* Si7C6Ge in R3m, at 4 GPa: rev-vdW-DF2 (remark: doubtful: the k-mesh, or the interpolation on it, may be too coarse) density of states within about 0.4 eV of the Fermi level 0.129 states/eV per atom
* Pt<sub>4</sub>PdNi<sub>3</sub>Si<sub>8</sub> in Pm, -1.6% (001) biaxial strain: PBE density of states within about 0.4 eV of the Fermi level 0.268 states/eV per atom
* Ta<sub>2</sub>W<sub>2</sub>Se<sub>7</sub>Te in P3m1: r²SCAN+rVV10 density of states within about 0.4 eV of the Fermi level 0.348 states/eV per atom
* RbVMnO6 in Imma: r2SCAN density of states within about 0.4 eV of the Fermi level 0.437 states/eV per atom, spin polarisation near the Fermi level 91.73 %, largest spin moment on one atom 1.459 μB